Compound & Space group & experiment & Method & Result \\
\hline
GaVO$_{4}$ & I-4, No. 82 & - & PBEsol & lattice parameter a 5.508 Å; lattice parameter c 8.072 Å; ρ 2.505 g/cm^3; avg. NN distance r$_{NN}$ 1.724 Å \\
CsKCd$_{2}$As$_{2}$ & C2/m, No. 12 & - & PBEsol & lattice parameter a 7.812 Å; b-axis length 4.534 Å; lattice parameter c 10.70 Å; ρ 4.791 g/cm^3; avg. NN distance r$_{NN}$ 2.978 Å; mean separation ⟨d⟩ between cesium and its 12 closest neighbors 3.877 Å \\
Sc$_{2}$In$_{2}$S & R-3m, No. 166 & - & PBEsol & lattice parameter a 3.477 Å; lattice parameter c 31.27 Å; ρ 5.351 g/cm^3; avg. NN distance r$_{NN}$ 2.619 Å \\
Mn$_{3}$Ge & P6$_{3}$/mmc, No. 194 & a = 5.347 Å (D0_19, composition Mn3.4Ge) & PBEsol & lattice parameter a 5.084 Å; lattice parameter c 4.106 Å; ρ 8.578 g/cm^3; avg. NN distance r$_{NN}$ 2.478 Å \\